Computed values

tetragonal Ni₆SnSe₂(100) slab (I4mm), 3.6-Å-thick slab by PBEsol+DMFT -> largest lasting magnetic moment of any d shell in the paramagnetic regime 0.515 μB, highest instantaneous on-site magnetic moment of the d electrons 1.034 μB, quasiparticle mass renormalization 2.116
triclinic La₆CN₂(110) slab (P1̄), 9.3-Å-thick slab by HISS (remark: doubtful: it includes the strain energy of another functional's geometry) -> surface energy γ 0.75 J/m2
cubic TiNi₄Cu (F4̄3m), neutral Cu_Ni center, 24 atoms/cell by TM -> D(E) averaged from about 0.4 eV below to about 0.4 eV above E_F 0.710 states/eV per atom
tetragonal Zr₂TiAu (P4/mmm) by DFT-PBEsol -> D(E) averaged from about 0.2 eV below to about 0.2 eV above E_F 0.878 states/eV per atom, Fermi velocity averaged over the Fermi surface 2.641 10⁵ m/s
cubic RuCoGa₂(110) slab (Fm3̄m), 6.2-Å-thick slab by r2SCAN+rVV10 -> D(E) averaged from about 0.2 eV below to about 0.2 eV above E_F 0.533 states/eV per atom, spin polarization near the Fermi level -5.17 %, maximum site-projected spin moment 1.613 μB
CrAsSe (P213), (001) surface, 6.0 Å film by DFT-r2SCAN -> maximum site-projected spin moment 3.236 μB
chalcopyrite silver gallium sulfide, Lu_Ag center, site fraction 1/10 by DFT-PBEsol -> ΔE_sub -0.53 eV
Ag₂CdP₂S₆, neutral P_Ag center in a sheet, 33 atoms/cell by DFT-r2SCAN (remark: doubtful) -> E_vac − E_VBM 5.40 eV
CdGa2HfO6 (P-3m1), (10-10) surface, 5.9 Å film by DFT-HSE06 -> computed VBM–CBM gap 3.12 eV
orthorhombic CrMoAs₂ (Pmc2₁) by DFT-r2SCAN -> volume per atom 15.1 Å³ per atom
monoclinic K₂S₂O₅(010) slab (P2₁/m), 12.3-Å-thick slab by vdW-DF2 (remark: doubtful: it includes the strain energy of another functional's geometry) -> surface energy γ 0.38 J/m2
MgCu₄P₂, (001)-cut slab, roughly 9 angstroms thick, using the ordered phase's crystallographic axes by DFT-PBEsol -> D(E) averaged from about 0.2 eV below to about 0.2 eV above E_F 0.169 states/eV per atom
Ga3Al3As4Sb2 (Pmm2), neutral Ga interstitial, 24-atom cell, from the pure elements by r2SCAN-L -> formation energy E_f 2.52 eV
tetragonal ScTiTaO₆ (P4₂nm) by DFT-PBEsol -> effective mass of electrons 1.86 m₀
tetragonal SnCdSe₂ (P4/mmm), Sb_Cd center, site fraction 1/8 by rev-vdW-DF2 (remark: doubtful: it includes the strain energy of another functional's geometry) -> ΔE_sub 0.96 eV
hexagonal Ti₆ZnAs₂(101̄0) slab (P6̄2m), 11.9-Å-thick slab by DFT-PBEsol -> E_vac − E_F 3.89 eV